Calculated properties

r²SCAN+rVV10//rev-vdW-DF2 run on the reaction Si3H8* → SiH3SiH2SiH2* + H* on Ni/Si-terminated NiSi(111) precovered with 1.7 CH2CHCH2 per nm², 1.16 nm² cell (remark: the same calculation in rev-vdW-DF2 missed its lab check on clean surfaces' barriers; the saddle has no imaginary mode on a rigid slab; the saddle is mainly another motion than the bond's breaking) finished: activation barrier from the adsorbed reactant = 0.09 eV, reverse activation barrier from the separately adsorbed products = 1.52 eV
r²SCAN run on zinc-blende AsGa, Cu–Li complex (Cu_Ga–Liᵢ), charge -1, C3v symmetry, atom: the defect's Li, with 1 Cu, 3 Ga and 6 As as neighbours finished: single-atom (Einstein) wavenumber (stiffest axis, with all other atoms held) = 359 cm-1, single-atom (Einstein) wavenumber (middle axis, with all other atoms held) = 315 cm-1, single-atom (Einstein) wavenumber (softest axis, with all other atoms held) = 315 cm-1
DD-PBE0 on HSE06 geometries run on 4H-CSi, Be–F complex (Be_Si–F_C), 4H polytype, charge 0, spin 1/2, on the hexagonal site of Si and the quasi-cubic site of C, about C1 symmetry, nucleus: Be with 3 C at 1.79 to 1.80 Å, part of the defect, 3.58 Å from the atom with the most spin (remark: this charge is never the stable one) finished: isotropic ⁹Be hyperfine coupling a = -0.38 MHz, axial ⁹Be hyperfine coupling b (A∥ = a + 2b) = -0.40 MHz, quadrupole coupling eQVzz/h of ⁹Be = 2.24 MHz, net spin on the atom (in its Voronoi cell) = 0.022 electrons
collision-limit rate theory on PBE0-D3(BJ)//ωB97X-D3(BJ) run on HfH₃(CH₃O) + H₂ → HfH₄ + CH₃OH (gas-phase protonolysis) (remark: the same calculation in ωB97M-V missed its lab check on rates; no saddle was found, and the real rate may be far lower) finished: log10 of an upper bound on the rate constant in cm³ molecule⁻¹ s⁻¹ (100 °C, high-pressure limit) = -37.9, log10 of an upper bound on the rate constant in cm³ molecule⁻¹ s⁻¹ (200 °C, high-pressure limit) = -31.6, log10 of an upper bound on the rate constant in cm³ molecule⁻¹ s⁻¹ (300 °C, high-pressure limit) = -27.5, log10 of an upper bound on the rate constant in cm³ molecule⁻¹ s⁻¹ (400 °C, high-pressure limit) = -24.6
HSE06 run on bixbyite O₃Sc₂, vacant Sc site (Vac_Sc), on Sc bonded to 6 O at 2.12 Å on average, magnetization 1 μB per cell at charge +2 and 0 μB per cell at charge +1 (remark: the same atoms are lower as another defect; the spin is unsure; may be a broken-symmetry spin state; such values missed their lab check) finished: emission width at 0 K (electron capture at charge +2) = 0.61 eV
TASK on r²SCAN+rVV10 geometries run on a shorted capacitor of polar (Pca21) HfO2 (001) between Ti-ended TiN(111) electrodes, 8 cation planes thick, rock-salt TiN strained to fit the film, abrupt single-domain model, polarization counted from cubic fluorite, with 1/2 O added for each outermost cation at its top interface, polarized toward the top interface (remark: not checked against measurements) finished: out-of-plane electric field in the film (negative if it opposes the polarization) = -1.8 MV/cm
B3LYP-D4/C-PCM run on the first intermediate in the aqueous cleavage of the Si-O bond of SiF3-OSi(OH)3 (a cluster model of SiO2) by HF2⁻, 2 further explicit waters, etchant at 1 mol/L, associative path; at this point: adduct finished: Si-O distance (bond to the leaving group) = 1.647 Å
optB88-vdW//rev-vdW-DF2 run on reaction CoCp2* → Co(cyclo[CCHCHCHCH])(Cp)* + H* on Co/Si-terminated CoSi(100) precovered with 3.8 I per nm², simulation cell of 1.56 nm² in the surface plane (remark: the same calculation in rev-vdW-DF2 missed its lab check on clean surfaces' barriers; the search may have missed a lower arrangement of the layer; any barrier to entering the layer is left out) finished: energy of the transition state relative to the gas-phase reactant = -1.96 eV
r²SCAN run on non-crystalline In–Ga–Zn oxide with [In]:[Ga]:[Zn] = 1:1:4, In atom (bonded to 5 O; to 6 O without the defect; 2.45 Å from the defect) at an O vacancy holding one H (charge -1; as H on metal; the missing O was bonded to 1 In and 3 Zn; nearest metals Zn at 1.7 Å, Zn at 1.9 Å, Zn at 2.0 Å, In at 2.4 Å and Zn at 3.6 Å) (remark: such values missed their lab check, which had only other elements; a learned potential made the glass; it may ionize in a larger cell; metals trap two of the electrons, and in HSE06 such forms are almost never as stable as charge +1; includes a lasting rearrangement of the glass) finished: quadrupole coupling C_Q of ¹¹⁵In = -234 MHz, field-gradient asymmetry η = 0.82
LAK on r²SCAN geometries run on amorphous ternary oxide containing indium and gallium in a mole ratio of 3 to 1, O atom (bonded to 4 In; 3.65 Å from the defect) at interstitial H (charge +1; as a hydroxyl; nearest metals In at 2.4 Å, In at 2.6 Å, Ga at 2.8 Å, In at 2.8 Å and In at 3.0 Å) (remark: such values missed their lab check; a learned potential made the glass; includes a lasting rearrangement of the glass; the sign means little, as η is near 1) finished: quadrupole coupling C_Q of ¹⁷O = -2.59 MHz
DD-PBE0 on HSE06 geometries run on antiferrodistortive O₃SrTi, Al–H complex (Al_Ti–Hᵢ), charge +1, spin 1/2, about C1 symmetry, nucleus: Sr with 1 H at 2.44 Å and 11 O at 2.54 to 2.87 Å, 2.85 Å from the atom with the most spin (remark: some of the distortion may be the host's own; the sign means little, as η is near 1) finished: quadrupole coupling eQVzz/h of ⁸⁷Sr = 12.9 MHz
PBEsol run on hydroxylated m-HfO₂(001) with 7.6 bridging OH/nm², band of the Hf-O stretch of O bonded to two Hf (mixed with the antisymmetric Hf-O stretch of O bonded to three Hf; skeletal bend at Hf bonded to Cl and four O; one mode per cell) at the reacting site after the step O-H* + (O)2HfCl2* → (O)3HfCl* + HCl (earlier: HfCl4 binds at O-H and loses Cl as HCl, then the grafted group loses Cl as HCl to another O-H; one surface proton had also moved), lateral cell size 1.1 nm² (remark: such values missed their lab check in r2SCAN+rVV10; the product may have lower forms; less sure, as it couples to atoms that were held) finished: harmonic wavenumber = 555 cm-1
PBE0-D3(BJ)//ωB97X-D3(BJ) run on gas-phase ligand exchange ScCp2Cl + GeH4 → ScHCp2 + GeH3Cl (remark: not checked against measurements) finished: reaction enthalpy at 298 K = 150.7 kJ/mol
r²SCAN run on amorphous ternary oxide containing gallium and zinc in a mole ratio of 5 to 1, O atom (of a hydroxyl; neighbours Ga at 1.90 Å (which has 4 O), Zn at 1.97 Å (4 O); H at 1.032 Å; 1.03 Å from the defect) at interstitial H (charge +1; as a hydroxyl; nearest metals Ga at 2.3 Å, Zn at 2.3 Å, Ga at 2.7 Å, Ga at 3.0 Å and Ga at 3.6 Å) (remark: not checked against measurements; a learned potential made the glass; without the cell's charged background, about 0.2 eV higher per unit of positive charge; with the core hole its sign may differ) finished: initial-state O 1s binding-energy shift (relative to its element's mean in the defect-free film) = 0.25 eV, initial-state O 1s binding-energy shift (relative to the same atom without the defect) = 0.20 eV
HSE06-D3(BJ)//r²SCAN+rVV10 with a ωB97M-V cluster correction run on β-Si3N4(0001) with 6.0 NH2 and 6.0 NH per nm², reaction N-Ti(NMe2)3* + N2H4 → N-Ti(NMe2)2(NHNH2)* + HNMe2 (co-reactant's ligand exchange; following N-H* + Ti(NMe2)4 → N-Ti(NMe2)3* + HNMe2; the grafted Ti is bonded to one NH of the surface), 1.50 nm² cell (remark: not checked against measurements) finished: adsorption energy before reaction (negative if bound) = -0.61 eV, reaction energy (from the separated reactants to the separated products) = -0.05 eV, reaction energy (from the separated reactants to the adsorbed products, before desorption) = 0.08 eV, desorption energy of the gaseous product = -0.14 eV
rev-vdW-DF2 run on alpha-cristobalite SiO₂ (101) surface carrying 4.9 × 10¹⁴ single silanols/cm², band of the O-H stretch of weakly hydrogen-bonded OH bonded to Si (the lower in wavenumber of 2 such; one mode per cell) at the reacting site before the step O-SiMe3* + SiCl4 → O-SiCl3* + SiMe3Cl (earlier: SiMe3(NMe2) binds at O-H and loses NMe2 as HNMe2), lateral cell size 1.6 nm² (remark: such values missed their lab check in r2SCAN+rVV10) finished: harmonic wavenumber = 3542 cm-1
ωB97M-V//r²SCAN+rVV10 run on InMe3 adsorbed on Si(111), with one OH on each top Si atom, coverage 0.87 per nm², reacted: split into InC2H7O (with OH from the surface, unbound) and CH3 (on Si), 1 In-C bond opened (remark: not checked against measurements; an idealized termination; other products may be lower) finished: reactive adsorption energy from the gas (negative if exothermic) = -1.02 eV
ωB97M-V/SMD//B3LYP-D4 run on first intermediate in the aqueous cleavage of the Si-O bond of SiF-O at a corner of the cage Si4O6, whose other corners bear H (a cluster model of SiO2) by water (helped by H3PO4), 3 further explicit waters, etchant at 1 mol/L, associative path; at this point: adduct finished: Si-O Wiberg bond order (bond to the leaving group) = 0.62, intrinsic atomic orbital charge on the central Si = 1.93 e, intrinsic atomic orbital charge on the leaving O = -1.01 e
r²SCAN+rVV10 run on InF₃ (011̄2), top In atom (originally bonded to 6 F) carrying 2 OH (the surface has 2 F fewer), lateral cell area of 1.17 nm² finished: Bader charge of the In atom = 2.16 e, total Bader charge of the ligands = -1.25 e, outward displacement of the In atom = -0.03 Å, length of the In atom's shortest bond to the surface = 2.09 Å, number of the In atom's remaining bonds to the surface = 4
r²SCAN+rVV10 run on Fe-for-Ti substitution complexed with V_O at a tetragonal PbTiO₃ 180° DW (wall plane (110)), a, b of SrTiO₃, q = +1, defect at (0.5, 0.5, 0.5)/(0.5, 0.5, 0) of the non-polar parent cell, 91 Å² of wall plane per defect (remark: not checked against measurements; uncorrected for its images' field, which can attract the wall) finished: size of its energy difference between the two domains = 0.317 eV
r²SCAN run on wurtzite OZn, Ce on the Zn site (Ce_Zn), in the q = +2 charge state finished: displacement of Ce from the lattice site = 0.19 Å
TASK on r²SCAN geometries run on C-substituted BP (F-43m, B-site dopant fraction 6.25%, dopant concentration 2.7×10²¹ cm⁻³), non-SOC calculation, ordered array of neutral impurities, host at its undoped r2SCAN lattice constants (remark: not checked against measurements) finished: number of free electrons per dopant = 1
PBEsol (partly with r²SCAN force constants) + T-matrix and Boltzmann transport run on zinc-blende GaSb, Cu at an interstitial site (Cuᵢ), [defect] = 1×10²⁰ cm⁻³, q = +1, ignoring scattering from mobile carriers (remark: the same calculation in r2SCAN missed its lab check on dopants that give free carriers; the defect's scattering is probably a little low; the host's gap nearly or wholly closes in this functional) finished: reduction of the lattice thermal conductivity at 300 K = 37 %, added thermal resistivity at 300 K = 20 m K/kW
HSE06 on r²SCAN geometries run on InGaZnO₄ quenched into the amorphous state at 270 K ps⁻¹, O atom (bonded to 1 In and 3 Ga; 2.51 Å from the defect) at an O vacancy with one H 2.7 Å away (charge -1; as H on metal; the missing O was bonded to 1 In, 1 Ga and 1 Zn; the metals nearest to the vacant site are In at 1.3 Å, Ga at 1.6 Å, Zn at 2.7 Å, In at 3.1 Å and Ga at 3.4 Å) (remark: such values missed their lab check; a learned potential made the glass; metals trap two of the electrons, and in HSE06 such forms are almost never as stable as charge +1) finished: quadrupole coupling C_Q of ¹⁷O = -2.52 MHz